DFT-r2SCAN run on Ba3SrSnS5 (Cm) (remark: doubtful: the cell and its end members may not have kept one structure) finished: mixing energy relative to Sr4SnS5 and Ba4SnS5 in the I4/m structure = 3.783 meV/atom